Calculated properties

| crystal | method | remark | result |
|---|---|---|---|
| Nb₃Ta on top of a-HfO₂ | DFT-r2SCAN | a learned potential made the glass | vacuum work function of the separated metal slab 3.828 eV; unrelaxed work of separation 3.345 J/m² |
| Pm-3m MgAu(111) on C2221 BaNb2O6(021) | r²SCAN+rVV10 | - | smallest cross-interface atomic separation 1.91 Å; interface dipole 0.59 eV |